## Cr at the Cu(111)/TiN(111) coincidence interface with N-terminated TiN, most favorable segregation site, 1 solute per 0.66 nm², supercell with 4:3 surface cells, rotation angle 30°, in-plane strains in TiN of -2.4% and -2.4%
DFT-r2SCAN results
remark: an idealized interface, with no sites tried inside the TiN; the two sides sheared, so it depends on the coverage
minimum Cr-N distance from the solute: 1.96 Å
minimum Cr-Cu distance from the solute: 2.51 Å
Bader charge of the Cr solute: 1.20 e
Hirshfeld-partitioned magnetic moment of solute Cr: 2.64 μ_B
Voronoi atomic volume of segregated Cr: 10.7 Å^3